When an O atom (bonded to 2 Ga and 1 Zn at 1.86 to 1.96 Å) in amorphous oxide with a metal composition of In:Ga:Zn = 1:3:2 (quenched structure 5, no defects) is calculated with LAK on r²SCAN geometries (remark: such values missed their lab check; a learned potential made the glass), the quadrupole coupling C_Q of ¹⁷O is 4.67 MHz.

When the etch step *TiF2 + *O + HF(g) + HF(g) → *TiF2-F + *O-H + HF(g) (HF splitting its H-F bond over TiF2 and O, with a second HF as the proton's relay) on fluorinated anatase TiO2(101), with 5.2 terminal F and 5.2 bridging F per nm² (1.16 nm² cell) is calculated with r²SCAN+rVV10, the highest occupied level of the slab (after the step, with any gaseous product gone, relative to vacuum) is -9.67 eV, the lowest unoccupied level of the slab (after the step, with any gaseous product gone, relative to vacuum) is -6.74 eV and the change in the cell's outward dipole (after the step, with any gaseous product gone, from the surface before the step) is 0.00 e Å.

When a substitutional antimony impurity at the tantalum site in ferroelectric LiTaO₃ is calculated with r2SCAN, the Bader charge of the Sb atom (defect charge 0) is 3.14 e and the Bader charge of the Sb atom (defect charge -2) is 2.15 e.

When the gas-phase reaction [VI4]2 → 2 VI4 is calculated with PBE0-D3(BJ) (remark: not checked against measurements; a ground state's spin is unsure; the dimer is a loose pair), the dissociation enthalpy at 298 K is 26.7 kJ/mol and the reaction entropy at 298 K and 1 bar is 180 J/(mol K).

We ran r²SCAN+rVV10//rev-vdW-DF2 on the TaHCl₄* + H* -> TaCl₄* + H₂* step on the Al-terminated Al₃Ta(110) slab (remark: the same calculation in rev-vdW-DF2 missed its lab check; a lower minimum lies just before the saddle) and found that its activation barrier from the separately adsorbed reactants is 1.03 eV.

We ran TASK on r²SCAN geometries on Si (Fd-3m) with Sb on 1.85% of the Si sites (9.2×10²⁰ cm⁻³) (periodic array of neutral dopants, at the undoped r2SCAN lattice, no spin-orbit coupling) (remark: not checked against measurements) and found that its shift of the valence band edge on doping (aligned at the host's cores) is -0.050 eV, its spectral weight kept by the valence band edge is 99 %, its share of the valence band edge on Sb is 3.9 %, its shift of the conduction band edge on doping (aligned at the host's cores) is -0.083 eV, its spectral weight kept by the conduction band edge is 98 % and its share of the conduction band edge on Sb is 4.9 %.

When a substitutional molybdenum impurity at the hafnium site in monoclinic HfO₂ (space group P2₁/c) (charge -3, spin 1/2, about C1 symmetry, nucleus: Hf with 7 O at 1.99 to 2.29 Å, 3.89 Å from the atom with the most spin) is calculated with HSE06 (remark: this charge is never the stable one), the net spin on the atom (in its Voronoi cell) is 0.002 electrons and the net d spin on the atom (in its PAW sphere) is 0.001 electrons.

When GdScO₃ perovskite (Pnma symmetry, no applied stress) is calculated with r²SCAN+rVV10 (remark: not checked against measurements; 4f levels left out), the share of O in the valence band edge is 0.95, the share of Sc in the conduction band edge is 0.81, the share of Gd in the conduction band edge is 0.10 and the share of O in the conduction band edge is 0.08.

When OH⁻-induced Si–Si bond breaking in water at a SiH₂-Si edge position of the H-passivated Si10 cage mimicking Si(100) (3 additional explicit water molecules, 1 M etchant, associative mechanism) is calculated with LC-ωPBE-D3(BJ)/SMD//B3LYP-D4 (remark: this method missed its lab check), the Gibbs energy of the product complex relative to the separated reactants (25 °C) is -36.8 kJ/mol.

When dual cation-doped m-ZrO₂ (P21/c) with La on 3.12% and Al on 3.12% of cation sites and charge-compensating vacancies on 1.56% of O sites (unstressed, disorder represented by a single Zr₃₀LaAlO₆₃ quasirandom cell) is calculated with r²SCAN+rVV10, the mean static permittivity (at fixed strain) is 20.3, the lowest principal static permittivity (at fixed strain) is 17.1, the middle principal static permittivity (at fixed strain) is 21.6 and the highest principal static permittivity (at fixed strain) is 22.4.

When the gas-phase dissociation AuMe(NH3) → Au(NH3) + CH3 is calculated with PBE0-D3(BJ)//ωB97X-D3(BJ) (remark: not checked against measurements), the bond dissociation energy at 0 K is 3.29 eV.

When the gas-phase reaction AlMe3 + H2S → AlMe2(SH) + CH4 is calculated with ωB97M(2)//PBE0-D3(BJ) (remark: not checked against measurements), the reaction enthalpy at 298 K is -122.2 kJ/mol.

When a neutral Be atom interacting with a neutral Kr atom in vacuum (ΔE = E_pair − ΣE_atom, lowest electronic state identified) is calculated with scalar-relativistic r²SCAN (remark: not checked against measurements), the interaction energy (0.35 Å apart) is 900.2 eV, the interaction energy (0.4 Å apart) is 654.2 eV, the interaction energy (0.45 Å apart) is 479.8 eV, the interaction energy (0.5 Å apart) is 357.6 eV, the interaction energy (0.6 Å apart) is 210.9 eV and the interaction energy (0.7 Å apart) is 134.3 eV.

We ran r2SCAN on a pair made of an oxygen vacancy defect and an interstitial hydrogen atom in ordered Hf₀.₅Zr₀.₅O₂ (space group Pc) (polar o-phase, (001) planes stacked Hf/Zr/Hf/Zr, q = -3, O site with 2 × d(Zr–O) of 2.04–2.16 Å and 1 × d(Hf–O) of 2.13 Å) (remark: such values missed their lab check) and found that its initial-state O 1s binding-energy shift from the perfect crystal (one atom 2.4 Å from the defect's centre) is -0.35 eV, its initial-state O 1s binding-energy shift from the perfect crystal (one atom 2.7 Å from the defect's centre, the 3rd highest in value of 3 sorts there) is -0.67 eV, its initial-state O 1s binding-energy shift from the perfect crystal (one atom 2.7 Å from the defect's centre, the 2nd highest in value of 3 sorts there) is -0.49 eV, its initial-state O 1s binding-energy shift from the perfect crystal (mean over 2 atoms 2.7 Å from the defect's centre, the highest in value of 3 sorts there) is -0.34 eV, its initial-state O 1s binding-energy shift from the perfect crystal (one atom 2.9 Å from the defect's centre, the lower in value of 2 sorts there) is -0.33 eV and its initial-state O 1s binding-energy shift from the perfect crystal (one atom 2.9 Å from the defect's centre, the higher in value of 2 sorts there) is -0.26 eV.

We ran r²SCAN+rVV10//rev-vdW-DF2 on BHOC(CH3)(CHC(CH3)(O)) adsorbed on Rh(211) (remark: the same calculation in rev-vdW-DF2 missed its lab check; a bond is so stretched that an adsorbate may be little more than its pieces; some starts fell apart, so it may be short-lived; the slab's lower magnetic state isn't used) and found that its formation energy (against BH3(g), H2O(g), CH4(g) and H2(g)) is 1.48 eV.

When zinc blende AlN doped with 4.17% In on the cation sites (unstressed, disorder represented by a single Al₄₆In₂N₄₈ quasirandom cell) is calculated with HSE06 on r²SCAN+rVV10 geometries (remark: this method missed its lab check), the calculated band gap (counting any defect levels) is 4.49 eV.

When a C atom (bonded to H and 2 O, and to W of the surface) of intact adsorbed HCOOH on clean W(110) (at a coverage of 0.88/nm²) is calculated with r²SCAN ΔSCF on r²SCAN+rVV10 geometries (remark: not checked against measurements), the core-level C 1s binding-energy shift (relative to C bonded to H and 2 O in gaseous HCOOH, after adding the adsorbate-free surface's work function) is -4.46 eV, the initial-state part of the C 1s shift (relative to C bonded to H and 2 O in gaseous HCOOH, after adding the adsorbate-free surface's work function) is -0.25 eV and the final-state (screening) part of the C 1s shift (relative to C bonded to H and 2 O in gaseous HCOOH, after adding the adsorbate-free surface's work function) is -4.21 eV.

When *RuOF → *RuO + *F on Ru(0001) predosed with oxygen to 7.9 atoms nm⁻² (simulation cell of 1.02 nm² in the surface plane) is calculated with r²SCAN+rVV10//rev-vdW-DF2 (remark: this method puts whole depositions too far uphill), the reaction energy (each species adsorbed separately) is 1.09 eV.

We ran optB88-vdW//rev-vdW-DF2 on the elementary step C₂H₅* + * → CH₃* + CH₂* on Pt(111) (remark: the same calculation in rev-vdW-DF2 missed its lab check) and found that its activation barrier from the adsorbed reactant is 1.72 eV.

When the recoil ejection of F from the surface of Cl-terminated Si(100)-(2×1) (initially one Cl per dimer atom) with 5.1 Cl atoms per nm² replaced by F (PKA: F with 1 F–Si bond to the surface, depth from topmost atom: 0.42 Å, E_PKA = 6.879 eV, direction: outward normal, cell: 1.18 nm², temperature: 0 K, one trajectory) is calculated with r²SCAN molecular dynamics, the gain in potential energy (at 6.75 fs) is 1.65 eV, the gain in potential energy (at 14.92 fs) is 3.37 eV, the gain in potential energy (at 25.41 fs) is 4.60 eV, the gain in potential energy (at 36.51 fs) is 5.34 eV and the gain in potential energy (at 52.93 fs) is 5.82 eV.

We ran r²SCAN-D4//ωB97X-D3(BJ) on dissociative attachment of a free electron to an isolated GaI molecule producing Ga and I⁻ (remark: not checked against measurements) and found that its thermochemical threshold energy at 0 K is 0.51 eV.

When V_O + F near the interface of a-HfO₂ on a-In₃GaZn₂O₈ (2.9 angstroms inside the In₃GaZn₂O₈ (amorphous) from interface 1) is calculated with r2SCAN (remark: one site in one model; shallow levels aren't counted), the stable charge across the gap of amorphous In3GaZn2O8 is 1 e.

When the addition reaction MoO₂Cl₂ + BCl₃ → MoO(BCl₂O)Cl₃ in the gas phase is calculated with CCSD(T)//ωB97X-D3(BJ) (remark: not checked against measurements; part of the path wasn't followed, so the barrier may be higher; its basis overbinds saddles with such heavy atoms, so the barrier is probably too low), the transition-state enthalpy at 298 K (relative to the separated reactants, singlet path) is 8.0 kJ/mol.

We ran PBEsol on polar orthorhombic (Pca21) Hf0.5Zr0.5O2 with Si on 3.12% of the cation sites (stress-free, one quasi-random Zr16Hf15SiO64 cell, uniform polarization reversal with the polar and spacer layers swapping roles) (remark: the same calculation in r2SCAN+rVV10 missed its lab check; another path to the same state is lower; real films switch at far lower fields) and found that its intrinsic coercive field from the path's steepest slope (forward) is 12.5 MV/cm and its intrinsic coercive field from the path's steepest slope (backward) is 14.0 MV/cm.